r2SCAN meta-GGA run on amorphous InGaZnO4, Zn atom (bonded to 4 O; 3.92 Å from the defect) at an O vacancy holding one H (charge +1; as H on metal; the missing O was bonded to 1 In, 1 Ga and 2 Zn; nearest metals Ga at 2.0 Å, Zn at 2.2 Å, Zn at 2.4 Å, In at 3.0 Å and Ga at 3.1 Å) (remark: not checked against measurements; a learned potential made the glass; without the cell's charged background, about 0.2 eV higher per unit of positive charge; with the core hole its sign may differ) finished: initial-state contribution to the Zn 1s binding energy shift from the average over Zn atoms in the defect-free film = -0.02 eV, Zn 1s binding energy shift in the initial-state approximation, relative to the same atom without the defect = -0.07 eV